Task: estimate the RPBE ΔSCF on r²SCAN+rVV10 geometries result for an O atom (bonded to C; O-C 1.16 Å; one of 2 alike) of intact adsorbed Ni(CO)4 on pristine NiAl (110) facet (θ = 1.08 nm⁻²) (remark: not checked against measurements; partly dissociated, with a bond stretched by over 18%; at best metastable, as a reacted form is lower).
Answer: ΔBE(O 1s) vs. O bonded to C in Ni(CO)<sub>4</sub>(g) (adsorbate-free surface work function Φ added) -3.80 eV